Computed values

r2SCAN meta-GGA gives Ba3SnRuO7 in I4mm a bulk elastic modulus of 128 GPa.
r²SCAN with spin–orbit coupling predicts that BaZnSbH in P3m1 has an Eg (r2SCAN+SOC) of 1.17 eV.